TiV2O7 in Pa-3, cubic | r2SCAN with the gap of HSE06, with independent particles | Im(ñ) of the film at 193 nm 1.24 | thin-film refractive index (n) at λ = 193 nm 1.54
Rb2SnTe4 in Pnma, orthorhombic | r²SCAN | shear modulus μ 9 GPa | elastic modulus (E) 21 GPa
AgIr2S4 in C2/m, monoclinic | HSE06, of the electrons alone, at long wavelengths | double refraction 0.209 | index of refraction (n) 3.401
CaTi2NbIn2 in P4/mmm, tetragonal, spin-orbit: if heavy | linear response in r2SCAN | EPC constant λ (r2SCAN, SOC-corrected where applicable) 0.55
KCaCrO4F in P21/c, monoclinic | r²SCAN | shear modulus μ 14 GPa | elastic modulus (E) 38 GPa
BN in P63/mmc, carriers: holes | full matrix elements in PBEsol, on HSE06's bands | hole mobility calculated with full matrix elements 100 cm2/V·s
Na6Fe3(PO4)4 in P-1, triclinic | HSE06, on the structure from r2SCAN+U, of the electrons alone, at long wavelengths | index of refraction (n) 1.641 | double refraction 0.020
ordered ZnSb0.5As0.5 in Pca21, orthorhombic | r2SCAN+rVV10 | cell volume per atom 21.5 Å³ per atom
Mn3NiSb4 in P63/mmc | r²SCAN | cell volume per atom 20.1 Å³ per atom
Li2La2Y4Ga in I4/mmm, tetragonal | r²SCAN | calculated density 4.56 g cm⁻³ | formation energy ΔEcp relative to the most competing phases 85 meV/atom | cohesive energy 3.47 eV/atom | density of states at the Fermi energy 0.77 per eV per atom
InGaO3 in R-3, rhombohedral, temperature: 300, bands: hse06, carriers: electrons, doping: 19 | perturbation theory (r2SCAN) | ion-clamped dielectric constant passed to AMSET 4.3
AlSbO4 in Cmm2 | r²SCAN | formation enthalpy -2.29 eV/atom
Ag2CuTaS4 in Pmn21, orthorhombic | HSE (remark: with a line 91% as strong at 375 cm⁻¹) | wavenumber of the most intense infrared band calculated with HSE06 398 cm-1
Dy3O4F in R-3m | r²SCAN | calculated density 8.93 g cm⁻³ | formation energy ΔEcp relative to the most competing phases 35 meV/atom
Ca4ThIr in I4/m | r²SCAN | cell volume per atom 36.6 Å³ per atom
Ti2AlB2N2 in R-3m, rhombohedral | r²SCAN | shear modulus μ 229 GPa | elastic modulus (E) 535 GPa